Computed values

Compound; Space group; System; Theory; Calculated largest gap near EF [eV]; Calculated electronic gap between occupied and empty levels [eV]
In₃P₂As; Imm2, orthorhombic; -; HSE; 0.998; 0.998
ordered HgS₀.₅Se₀.₅; P-4m2, tetragonal; neutral selenium vacancy defect, 32 atoms/cell; SCAN; 0.504; 0.504